DFT results

Sb2SSeTe (R3m) by HSE03 => theoretical energy gap 0.8 eV
rock-salt CdS (Fm-3m), (001) surface, 10.8 Å film by PBEsol => surface energy per unit area 0.4 J/m^2
NbP (I41md), (110) surface, 4.7 Å film by rSCAN (remark: doubtful) => work function 4.7 eV
PtPI (P3m1), freestanding sheet, 4 layers by PW91 (remark: doubtful) => work function 4.3 eV